Calculated properties

TiIrSi [Pnma], (210) surface, ending in Si over Ti
functional: r²SCAN
surface energy per unit area: 2.23 J m⁻²